Q: What does PBEsol give for W3GaAl3Ge2 [C2]?
A: The DOS within ~0.2 eV of E_F is 0.313 states/eV per atom, the Voigt–Reuss–Hill shear modulus is 112.0 GPa, the Hill-averaged Young's modulus is 279.4 GPa, the Hill-averaged Poisson ratio is 0.247, the longitudinal acoustic velocity (polycrystalline average) is 5.626 km s⁻¹ and the polycrystalline transverse sound velocity is 3.263 km s⁻¹.

Q: What does HSE06 give for the ZrCo4Ge6(001) surface [I-42m, no. 121] (4.3 Å film)?
A: The DOS within ~0.2 eV of E_F is 0.451 states/eV per atom.